methylated amorphous SiO2 with 2.8 Si-CH3/nm² and 1.4 OH/nm² (model of SiOCH), reaction O-[C3H9Si]* + Ir(acac)3 → O-Ir(acac)2* + [C3H9Si]acac (Ir(acac)3 = tris(acetylacetonato)iridium) at a full inhibitor layer of (dimethylamino)trimethylsilane (bound by SiMe3(NMe2) + H* → SiC3H9* + C2H7N; 0.7 per nm²), 1.45 nm² supercell, gas pressure 10 Pa
functional: transition-state theory on HSE06-D3(BJ)//r²SCAN+rVV10
remark: not checked against measurements; crowded by its periodic images; from a constrained structure, not a true saddle; one patch of a glass that a learned potential made; the slab may have a lower form; with estimated vibrations
log10 of the rate constant of the reaction from the adsorbed state in s⁻¹ (250 °C): -32.9